Computed values

According to GGA-PBEsol, ZrVN₂ [P4/mmm] (under 2.5 GPa) has a DOS within ~0.2 eV of EF of 0.728 states/eV per atom, a spin polarisation of the electronic states near the Fermi level of 32.57 % and a largest local spin magnetic moment μ_spin of 0.716 μ_B.